Computed values

* trigonal MoSTe3W (No. 156): GW (G0W0@PBE) theoretical VBM–CBM gap 0.69 eV